r2SCAN on HSE06 geometries predicts that Cl on C's site next to interstitial H in 4H-SiC [P63mc] (4H polytype, charge -1, spin 1/2, on the hexagonal site of C, about C1 symmetry, nucleus: Cl with 3 Si at 2.15 to 2.47 Å, part of the defect, 2.47 Å from the atom with the most spin) (remark: the isotropic part lacks core polarization; in a test radical the isotropic part was over 25% off the all-electron value) has an isotropic hyperfine parameter A_iso of chlorine-35 of 17.6 MHz and a ³⁵Cl dipolar hyperfine constant T (A∥ = a_iso + 2T) of 2.53 MHz.